Computed values

Formula & Symmetry & Case & Theory & Remark & Result \\
\hline
zirconium zinc sulfide (Zr4Zn2S) & C2/m & (100) facet, film 13.3 angstroms in thickness & r²SCAN & - & mean NN distance 2.513 Å; film thickness (nucleus to nucleus) 12.19 Å; shortest nearest-neighbor distance 2.428 Å \\
Nb3WS8 & Cm & V substituting for Nb (site 2 of 3), 1 in 9 & LDA & doubtful & total magnetic moment per cell 0.939 Bohr magnetons \\
zirconium titanium nitride (ZrTi3N) & Pm-3m & neutral titanium antisite on the zirconium site (Ti(Zr)), relative to the pure elements, supercell of 35 atoms & LDA & doubtful: it includes the strain energy of another functional's geometry & defect formation enthalpy ΔHf 0.08 eV \\
cobalt phosphosulfide (110) & P21/c & film 11.3 angstroms in thickness & LDA & - & E_vac − EF 5.18 eV \\
Mn-Fe-Pt-Ni compound MnFePt2Ni8 & C2/m & - & r2SCAN+SOC & - & total magnetic moment per atom 1.12 Bohr magnetons per atom \\
rubidium cobalt bismuth chloride (RbCoBiCl6) & P312 & (11-20) facet, film 10.0 angstroms in thickness & r²SCAN & - & total magnetic moment per atom 0.33 Bohr magnetons per atom \\
actinium lanthanum sulfide (AcLaS4) & - & thin film exposing the (010) face, roughly 8 angstroms thick, using the ordered phase's crystallographic axes, outermost actinium atoms replaced by yttrium & HISS & - & theoretical direct gap Eg,dir 2.787 eV \\
Ba-Au-Al compound Ba6Au2Al & Fmmm & - & PBEsol & - & electronic density of states near the Fermi level (within about 0.2 eV) 0.937 states/eV per atom; Hill shear modulus 9.96 GPa; polycrystalline Young's modulus (Hill) 25.30 GPa; Poisson's ratio from the Hill-averaged bulk and shear moduli 0.270; polycrystalline P-wave velocity 2.344 km/s; S-wave velocity of the polycrystalline material 1.315 km/s \\
Al2Ga3N2SbP2 & Cm & - & MS2 & - & theoretical energy band gap 0.00 eV \\
indium nickel oxide (InNiO3) & Pnma & (001) facet, film 7.6 angstroms in thickness & LDA & - & electronic density of states near the Fermi level (within about 0.2 eV) 0.480 states/eV per atom; spin polarisation near the Fermi level -21.83 %; maximum atom-resolved spin moment 0.597 Bohr magnetons \\
Ti-Rh-Cu compound Ti2Rh3Cu & - & thin film exposing the (10-10) face, slab thickness ca. 7 Å, Miller indices {211} in the underlying cubic lattice, Ag substitution at the outermost Cu positions & HSEsol & - & E_vac − EF 4.09 eV \\
vanadium niobium oxide (VNbO4) & P-421m & (100) facet, film 9.4 angstroms in thickness & PBEsol & - & E_vac − EF 5.29 eV \\
SrAg2Zn2 & P4/nmm & (100) surface, 8.9 Å film & PBEsol & - & surface energy per unit area 0.82 J m-2 \\
In4GaP3Sb2 & I-4m2 & neutral P vacancy (next to 2 Ga and 2 In), 30-atom cell & r²SCAN & - & theoretical HOMO-LUMO gap 0.000 eV \\
yttrium aluminum sulfide (Y3Al2S6) & C2/m & - & PET-MAD-S 1.6 (machine-learned potential) & - & compression modulus 65 GPa \\
indium gallium selenide (InGaSe2) & Pmm2 & lead-on-gallium substitution (Pb(Ga)) (site 2 of 2), on 1 of 8 sublattice sites & LDA & doubtful: it includes the strain energy of another functional's geometry & substitution energy 1.35 eV \\